DFT results

alpha-Al2O3 (space group R-3c), interstitial N, charge 0, spin 1/2, about C1 symmetry, nucleus: O with 1 N at 1.31 Å and 1 Al at 1.72 Å, 1.31 Å from the atom with the most spin by r2SCAN on HSE06 geometries => ¹⁷O nuclear quadrupole coupling e²Qq/h 11.0 MHz, site spin magnetisation (Voronoi-cell integration) 0.361 electrons
α-quartz SiO2, zirconium-for-silicon substitution (ZrSi), charge -1, spin 1/2, about C2 symmetry, nucleus: O with 1 Si at 1.58 Å and 1 Zr at 2.02 Å, 2.02 Å from the atom with the most spin, mean of 2 alike by r2SCAN on HSE06 geometries (remark: a lower, rearranged state exists) => ¹⁷O nuclear quadrupole coupling e²Qq/h -2.36 MHz, site spin magnetisation (Voronoi-cell integration) 0.048 electrons